crystal  case  method  remark  result
surface step RuF5(ads) → RuF4(ads) + F(ads) on CsCl-structured RuSi(110) with mixed Ru/Si termination  -  r2SCAN+rVV10//rev-vdW-DF2  this method puts whole depositions too far uphill  reaction energy for separately adsorbed reactants and products -0.25 eV
Cl substituting for Si at the coincidence interface of tetragonal WSi2(110) with Ta-terminated WC-type TaN(0001)  substituting on the most open Si site, one solute atom per 0.71 nm², matched at 4:9 surface cells, rotated by 0.2°, TaN strained by 3.1% and 2.3%  r²SCAN  not checked against measurements; an idealized interface, with no sites tried inside the TaN  segregation energy E_seg (zero: solute substituting in bulk WSi2, negative: bound) -0.87 eV
the gas-phase reaction Se(OH)2 → Se(OH) + OH  -  PBE0-D3(BJ)  not checked against measurements  BDE_298 281.3 kJ mol⁻¹; molar reaction entropy Δ_rS_m at 298 K and 1 bar 152 J/(mol K)
amorphous Si40O40N18C10H14 cell representing SiOCN with 11 at.% H  one Ar atom, bottleneck ring of one model cell (9 Si, 6 N, 3 O), center-to-nearest-atom distance 1.59 Å in the undisturbed glass, minimum contact distance 2.31 Å (Ar···H)  r2SCAN+rVV10  the glass is a bond-switching model  hop length d over the migration barrier 5.3 Å; maximum net displacement of a glass atom in the jump over the barrier 0.2 Å; diffusion barrier of that individual hop from its less stable site, with coarser settings 0.98 eV; single-hop migration barrier from the deeper site (coarser settings) 1.35 eV